[r2SCAN+rVV10 with HSE06 band edges] monoclinic SiSe2 in P21/c, interstitial Si: emission bandwidth at 300 K for electron capture by a center of charge +1 = 0.41 eV
[r2SCAN meta-GGA] tetragonal Sr3Zr2O7 in I4/mmm, (100) facet, outermost layer Sr3Zr2O7, subsurface Sr3Zr2O7: E_surf = 1.02 J/m^2
[HSE06 hybrid DFT] 4H-SiC in P63mc, C–S defect pair (C_i–S_C) (remark: S_C–C_i(+2) is lower with its parts further apart): pair binding energy ((S_C–C_i)²⁺ from S_C²⁺ + C_i⁰, energy released on pairing) = -0.64 eV
[r2SCAN meta-GGA] rhombohedral HoMo6Se8 in R-3, (11-20) facet, outermost layer Se, subsurface Se and Mo: directionally averaged tensile surface stress = 1.2 N/m